DFT results

1. Ge substituting for the Ga of a Ga dangling bond with three N back-bonds near the interface of Si₃N₄ on the polar faces of Al₀.₂₅Ga₀.₇₅N, depth 0.6 Å in Al₀.₂₅Ga₀.₇₅N from interface 1 between metal-polar (0001) Al₀.₂₅Ga₀.₇₅N and Si₃N₄: HISS (remark: one site in one model; a hybrid's energy for a metal is a doubtful reference; not checked against measurements) passivation reaction energy (negative if exothermic) exchanging atoms with Ge and α-Ga (Fermi level at mid-gap of Al0.25Ga0.75N) 1.26 eV